Simulation summary

With DFT (r2SCAN), we obtain for Br substituting for Se (next to 4 Cd) in Cd3Zn2Se3Te2 (space group P1) (1 in 9) a computed width of the largest electronic gap close to EF of 0.837 eV and a computed electronic gap between occupied and empty levels of 0.000 eV.
Calculations on Al₅Zn₂Ti (space group P1̄) with hybrid DFT (HSE06) yield a computed bandgap energy of 0.00 eV.
With HSE03, we obtain for a neutral Pd vacancy (site 1 of 3) in Pt3Pd5 (space group R-3m) (32-atom cell) an average DOS within approximately ±0.4 eV of the Fermi level of 1.187 states/eV per atom.
With DFT (r2SCAN), we obtain for AlPd₃Sc₂ (space group P3̄m1) an a-axis length of 4.546 angstrom and a c-axis length of 11.13 angstrom.
Calculations on Rb substituting for K in KGeTe3 (space group P-1) (1 in 6) with hybrid DFT (HSE06) yield a computed width of the largest electronic gap close to EF of 1.319 eV and a computed electronic gap between occupied and empty levels of 1.319 eV.
With DFT (PBEsol), we obtain for a zinc-for-nickel substitution in Ni₂ErP₂ (space group I4/mmm) (25% Zn doping) an average DOS within approximately ±0.4 eV of the Fermi level of 1.125 states/eV per atom, a spin polarization near the Fermi level of -72.99 %, a total magnetic moment per cell of 4.784 μ_B and a maximum site-projected spin moment of 2.461 μ_B.
With r2SCAN-L, we obtain for Pd substituting for Cu in TiCu2Al (space group Fm-3m) (1 in 16) (remark: doubtful: it includes the strain energy of another functional's geometry) a substitutional energy of -0.94 eV.
With DFT (r2SCAN), we obtain for Cs₆OTe₂ (space group Fm3̄m) an a-axis length of 11.57 angstrom.